crystal	space group	case	method	remark	result	expt.
AlAs4Ga2Y	I-42m, #121	-	r2SCAN+SOC	-	V/N 25.5 Å³ per atom	-
Br2CdFTl	P21/m, #11	-0.5% biaxial strain parallel to (001)	HSE06	-	theoretical smallest direct gap 4.264 eV	-
AlCoMn2	F-43m, #216	-1% axial strain in the [001] direction	r²SCAN	-	net magnetization 2.00 μB per atom	unstrained AlCoMn2 (inverse Heusler, F-43m): saturation moment per atom = 0.487 μB (arc-melted)
LiAlS2	R-3m	-	PBEsol	without LO-TO splitting	top zone-centre optical mode 469 cm⁻¹	-
Cl4SSc4Se3	Fmm2, #42	+1% biaxial strain parallel to (001)	LDA	-	energy relative to the unstrained structure 2.021 meV/atom; direction-averaged in-plane stress σ_ip (positive for tension) 1.408 GPa	-
Al2GaIn3N6	P3m1, #156	-1.2% biaxial strain parallel to (0001)	r²SCAN	-	energy relative to the unstrained structure 3.903 meV/atom; direction-averaged in-plane stress σ_ip (positive for tension) -4.050 GPa	-
Ba5Bi2OSe	P4/mmm, #123	-	PBEsol+D3(BJ)	-	theoretical smallest direct gap 0.432 eV	-
ordered Cu4Sn0.5Si0.5	P4/m, #83	-	optB86b-vdW	-	formation energy referenced to the I4/m phases of Cu4Si and Cu4Sn 4.878 meV/atom	-
ordered Hg0.2Zn0.8Te	I-4m2, #119	+2.4% shear, axes [100] and [001]	PET-OMat-S (machine-learned potential)	-	energy relative to the unstrained structure 1.467 meV/atom; shear stress τ 0.639 GPa	-
Se5Sn3Te	R3, #146	+1.5% biaxial strain parallel to (0001)	r2SCAN+rVV10+SOC	-	theoretical smallest direct gap 0.675 eV	-
ordered MgSb1.25As0.75	P1, #1	-	WC	-	V/N 32.2 Å³ per atom	-
VW3	Cmcm, #63	in the unit cell of Nb3V	MVS	-	electronic density of states near the Fermi level (within about 0.2 eV) 0.400 states/eV per atom	-